Simulation summary

Task: estimate the DFT (PBEsol) result for the band of the O-H stretch of OH bonded to Ru (one mode per cell) at the reacting site after the step O-Ru(C5H5)* + H2O + H2O → O-Ru(OH)* + CpH + H2O (earlier: RuCp2 binds at O-H and loses Cp as CpH) on alpha-cristobalite SiO2 (101) surface carrying 4.9 × 10¹⁴ single silanols/cm² (1.6 nm² surface cell) (remark: such values missed their lab check in r2SCAN+rVV10; the product may have lower forms).
Answer: harmonic wavenumber 3699 cm-1

Task: estimate the optB88-vdW//rev-vdW-DF2 result for adsorbed CH3CH2OH → adsorbed CH2CH2OH + adsorbed H on Rh(111) bearing 2.5 Me-amd ligands per nm² (1.57 nm² cell, Me-amd: N,N'-dimethylacetamidinate) (remark: the same calculation in rev-vdW-DF2 missed its lab check on clean surfaces' barriers; any barrier to entering the layer is left out).
Answer: energy of the transition state relative to the gas-phase reactant 0.01 eV

Q: What does ωB97M-V//ωB97X-D3(BJ) give for a reaction intermediate of Ti(CH3)Br3 + Al(CH3)3 → Ti(CH3)2Br2 + Al(CH3)2Br (ligand exchange, gas phase) (singlet state, old and new bonds both present) (remark: not checked against measurements)?
A: The enthalpy at 298 K relative to the separated reactants is -25.1 kJ/mol.

Task: estimate the r2SCAN + transition-state theory with a kT/h prefactor result for a near-interface N dangling bond with three Ga back bonds for SiO2 on polar-oriented GaN (0.9 Å into the GaN from interface 2, the N face, (000-1), of GaN against SiO2, total charge 0, reaction: N-H → bare N + H on a nearby anion) (remark: one path at one site in one model; not checked against measurements).
Answer: log10 of the zero-point-corrected forward rate per second (at 125 °C) 0.6 and log10 of the zero-point-corrected forward rate per second (at 400 °C) 5.8

Q: What does r2SCAN+rVV10 give for HI on clean monoclinic HfO2(-111) (coverage 0.76 × 10¹⁴ cm⁻², molecular state) (remark: at best metastable, as a reacted form is lower in r2SCAN+rVV10)?
A: The shortest bond from adsorbate I to surface Hf is 3.31 Å and the largest change in I-H bond length on adsorption is 0.012 Å.

Task: estimate the DD-r2SCAN result for a nearest-neighbor V_N–P_Si pair in beta-silicon nitride [P63/m] (N site with Si coordination number 3 and average bond distance 1.74 Å, supercell moment 1 μB for charge -1, 0 μB for charge -2) (remark: one charge is never the lowest (negative U); other motions may carry the capture; such barriers missed their lab check, and real ones can be far lower).
Answer: Marcus capture barrier (hole capture at charge -2) 2.01 eV

Q: What does HSE06 hybrid DFT give for oxygen vacancy in amorphous Ga–Zn–O (Ga:Zn = 1:2) (4 Zn in the first coordination shell of the O site, averaged over 4 sites) (remark: a learned potential made the glass; not checked against measurements; the RPA puts such levels lower in energy)?
A: The transition level below conduction band (+2/0) is 0.24 eV and the transition level below conduction band (+2/0, after any downhill hop at each charge) is 0.18 eV.

Q: What does B2GP-PLYP-D3(BJ)//ωB97X-D3(BJ) give for the gas-phase dissociative ionization e⁻ + Zn(dmp)2 → Zn(dmp)⁺ + dmp + 2 e⁻ (dmp: 3-dimethylaminopropyl) (remark: not checked against measurements)?
A: The thermochemical threshold energy at 0 K is 8.91 eV.

Task: estimate the RPBE + dilute-defect thermodynamics with r2SCAN vibrations result for a Mo_Si center in molybdenum disilicide [I4/mmm] (remark: not checked against measurements; may not be converged with the cell's size).
Answer: log10 of the equilibrium concentration per lattice site at 400 °C (stoichiometric crystal) -31.9, log10 of the equilibrium concentration per lattice site at 400 °C (0.2 at.% excess Mo) -2.7 and log10 of the equilibrium concentration per lattice site at 400 °C (0.2 at.% excess Si) -50.9

Task: estimate the RPBE//rev-vdW-DF2 result for the reaction SiH3N(CH3)2* → N(CH3)2* + SiH3* on Si-terminated NbSi2(10-12) precovered with 3.9 CH3O per nm² (supercell area of 1.53 nm²) (remark: an adsorbed state may be short-lived; only an estimate, as no saddle converged; further bonds break past the saddle).
Answer: activation barrier from the adsorbed reactant 0.32 eV

Task: estimate the r2SCAN meta-GGA result for palladium silicide [P-62m] (crystallizing in a Fe2P-type lattice).
Answer: Bader charge of Pd (on the site beside 4 Si and 6 Pd) -0.56 e, Bader charge of Si (on the site beside 9 Pd, the lower of its 2 distinct values) 0.79 e, Bader charge of Si (on the site beside 9 Pd, the higher of its 2 distinct values) 0.90 e and Bader charge of Pd (on the site beside 5 Si and 6 Pd) -0.26 e

Q: What does HSE06 on r2SCAN geometries give for an O atom (bonded to 4 In at 2.14 to 2.29 Å) (the lower in coupling of 2 such) in amorphous In2O3 (defect-free, quenched sample 5) (remark: such values missed their lab check; a learned potential made the glass)?
A: The quadrupole coupling C_Q of ¹⁷O is -0.47 MHz.

Task: estimate the harmonic transition-state theory on optB88-vdW//rev-vdW-DF2 result for the reaction Al(CH3)3F* → Al(CH3)3* + F* on Al/Ru-terminated RuAl(110) (remark: the same calculation in rev-vdW-DF2 missed its lab check on barriers; only an estimate, as no saddle converged).
Answer: log10 of the backward rate constant in s⁻¹ (300 °C, per site at unit coverages) 9.6

Task: estimate the r2SCAN on r2SCAN+rVV10 geometries result for the reaction Ge-Se + CH3OH → Ge-OCH3 + H-Se of one molecule with one Ge-Se bond in a-GeSe (lowest obtained in a survey of bonds of the same type) (remark: barely checked against measurements; a learned potential made the glass; probably about 0.2 eV too low, to judge by coupled cluster on molecules; a higher saddle may lie on the way).
Answer: transition-state energy (relative to the free gas and the empty glass) 0.90 eV

Task: estimate the ωB97X-D3(BJ) result for the gas-phase oxidative addition Ru(COD)(CO)2 + CH4 → RuH(CH3)(COD)(CO)2 (cod: 1,5-cyclooctadiene).
Answer: reaction entropy at 298 K and 1 bar -150.9 J/(mol K) and zero-point contribution to the reaction enthalpy 6.1 kJ/mol

Q: What does rev-vdW-DF2 give for adsorbed SiH3CH3 on Me-amd-precovered (1.9 nm⁻²) Ni/Si-terminated NiSi(111) (1.54 nm² cell, Me-amd: N,N'-dimethylacetamidinate) (remark: this method missed its lab check on clean surfaces; the clean surface's cell may differ in width)?
A: The change in adsorption energy from the clean surface (positive if weaker) is 0.00 eV.

Task: estimate the RPBE//rev-vdW-DF2 result for the reaction SiH3N(CH3)2* → N(CH3)2* + SiH3* on Si-terminated C54-TiSi2(111) precovered with 13.2 F per nm² (supercell area of 1.36 nm²) (remark: the layer has a lower arrangement that the search missed; the barrier may be too high, as the path starts above the reactants' lowest state; the surface itself rearranges; counts from the reactant's rearranged layer; the top may be too high, as its layer is in a higher form than the reactant's; the search may have missed a lower arrangement of the layer; may include a further rebuilding of the surface; the layer is metastable; any barrier to entering the layer is left out).
Answer: energy of the transition state relative to the gas-phase reactant 1.73 eV

Task: estimate the HSE06 hybrid DFT result for interstitial In atom in the vicinity of the a-HfO2/a-In3GaZn2O8 interface (1.0 Å into the amorphous HfO2 from interface 1, bonded to 4 O at charge +3, bonded to 1 In + 3 O at charge +1) (remark: one site in one model; includes a wider rearrangement of the stack; not converged with the cell's size; this method missed its lab check).
Answer: effective correlation energy U (charge +2) -0.81 eV

Task: estimate the binary-encounter-Bethe (BEB) theory on G0W0 levels//ωB97X-D3(BJ) result for gaseous CrO2Br (name: bromodioxochromium) (remark: not checked against measurements).
Answer: peak total electron-impact ionization cross section 10.0 Å² and electron energy at the peak of the ionization cross section 84 eV

Q: What does r2SCAN-D4//rev-vdW-DF2 give for solid C9H27B3N6 (SMILES CN(C)B1N(C)B(N(C)C)N(C)B(N(C)C)N1C) (molecular crystal, space group P-1, 2 formula units per primitive cell) (remark: the same calculation in rev-vdW-DF2 missed its lab check on differences between like compounds)?
A: The sublimation enthalpy at 298 K is 103.5 kJ/mol.

Task: estimate the r2SCAN meta-GGA result for copper substituting for silicon with added hydrogen close to the interface between SiO2 and Si(001) (depth in Si = 3.6 Å, relative to interface 1) (remark: one site in one model; not checked against measurements).
Answer: passivation reaction energy (negative if exothermic) exchanging atoms with H2 molecules (Fermi level at mid-gap of Si) -0.25 eV

Task: estimate the LAK on r2SCAN geometries result for an O atom (neighbours In at 2.21 Å (which has 4 O), Zn at 2.22 Å (5 O), In at 2.33 Å (6 O), In at 2.33 Å (5 O); 2.26 Å from the defect) at an O vacancy with one H 3.1 Å away (charge 0; as H on metal; the missing O was bonded to 3 In and 1 Zn; the metals nearest to the vacant site are In at 1.8 Å, In at 2.2 Å, In at 2.2 Å, In at 3.4 Å and In at 3.5 Å) in non-crystalline In-Zn oxide of metal composition In:Zn = 2:1 (remark: a learned potential made the glass; the structure isn't a minimum in HSE06; this form is never the stable one in HSE06).
Answer: net s spin on the atom (in its PAW sphere) 0.006 electrons and net p spin on the atom (in its PAW sphere) 0.071 electrons

Q: What does binary-encounter-Bethe (BEB) theory on G0W0 levels//ωB97X-D3(BJ) give for gaseous BMeI2 (name: diiodo(methyl)borane) (remark: not checked against measurements)?
A: The electron energy at the peak of the ionization cross section is 58 eV.

Q: What does r2SCAN+rVV10//rev-vdW-DF2 give for CH3O adsorbed on the Mo(321) surface with 1.8 preadsorbed acetylacetonate ligands per nm² (1.67 nm² cell, acac: acetylacetonate) (remark: the same calculation in rev-vdW-DF2 missed its lab check on clean surfaces; the layer has a lower arrangement that the search missed; the clean surface's cell may differ in width)?
A: The change in adsorption energy from the clean surface (positive if weaker) is -0.02 eV.

Task: estimate the r2SCAN-D4//ωB97X-D3(BJ) result for the reactant adduct in the vapor-phase protolysis step Ta(NH2)3F2 + NH3 → Ta(NH2)4F + HF (singlet state) (remark: not checked against measurements).
Answer: enthalpy at 298 K relative to the separated reactants -62.1 kJ/mol

Q: What does r2SCAN+rVV10 on rev-vdW-DF2 geometries give for an ordered monolayer of the thiol C8H18S (R-SH → RS* + ½ H2, R = octyl) on clean Al(111) single-crystal surface (1-molecule cell, 3.63 molecules/nm²) (remark: not checked against measurements; a thicker slab binds a little more weakly)?
A: The reaction energy per molecule (from the uncoated surface and the gas, negative if favourable) is -1.82 eV.

Q: What does LAK on r2SCAN geometries give for an In atom (bonded to 6 O; 2.73 Å from the defect) at interstitial H (charge +1; as a hydroxyl; nearest metals Zn at 2.4 Å, In at 2.6 Å, In at 2.7 Å, In at 2.8 Å and Zn at 2.8 Å) in amorphous In-Zn oxide (In:Zn = 5:1) (remark: such values missed their lab check, which had only other elements; a learned potential made the glass)?
A: The quadrupole coupling C_Q of ¹¹⁵In is -238 MHz.

Q: What does r2SCAN+rVV10 give for 1L AlGaTe3 (α-In2Se3 prototype, bottom→top Te-Al-Te-Ga-Te) (AbBaC-stacked polar form on the polar form's lattice, the polar form being the one with its fourfold metal below) (remark: not checked against measurements; the gap closes away from the polar form, so it's sensitive to the k-mesh; the polar form is unstable)?
A: The energy relative to the polar form is -1.27 meV per 5-atom cell.

Task: estimate the HSE06 hybrid DFT result for a nearest-neighbor Mg_Al–F_O pair in rhombohedral perovskite lanthanum aluminum oxide (energetically preferred configuration in each charge state) (remark: rough, as the host's stress is far from linear; not checked against measurements).
Answer: change in formation energy at a hydrostatic volume change of -1.5% (charge 0) 131 meV, change in formation energy at a hydrostatic volume change of +1.5% (charge 0) -132 meV, change in formation energy at +2% biaxial strain in the (001) plane (charge 0) -314 meV, change in formation energy at -1% strain under uniaxial stress along [100] in the most favourable orientation (charge 0) 16 meV and change in formation energy at +1% strain under uniaxial stress along [100] in the most favourable orientation (charge 0) -48 meV

Task: estimate the HSE06 on r2SCAN geometries result for an In atom (bonded to 6 O; 3.55 Å from the defect) at interstitial H (charge -1; as a hydroxyl; nearest metals Ga at 2.5 Å, In at 2.7 Å, Ga at 2.9 Å, In at 2.9 Å and Ga at 3.1 Å) in amorphous In-Ga-Zn oxide (In:Ga:Zn = 2:3:1) (remark: such values missed their lab check, which had only other elements; a learned potential made the glass; metals trap two of the electrons, and in HSE06 such forms are almost never as stable as charge +1).
Answer: quadrupole coupling C_Q of ¹¹⁵In -325 MHz

Q: What does RPBE on rescaled r2SCAN geometries give for an extra B atom in amorphous WSi2 (in one cell, at the highest saddle of the easiest endless path, with nearby atoms Si 2.07, Si 2.10, Si 2.11, Si 2.16, W 2.18 Å away, without zero-point energy) (remark: not checked against measurements; for H in metallic glasses such barriers are mostly above the measured ones; a learned potential made the glass)?
A: The activation energy of permeation (per atom, from α-rhombohedral B) is 1.51 eV.

Q: What does PBEsol ΔSCF on r2SCAN geometries give for a nearest-neighbor Mg_Ga–F_N pair in gallium(III) nitride (charge -1, atom: F with 2 Ga at 1.90 to 2.20 Å and 1 Mg at 1.91 Å, part of the defect) (remark: such values missed their lab check, which had only other elements)?
A: The core-level F 1s binding-energy shift (relative to F on N's site at charge +2) is -2.12 eV.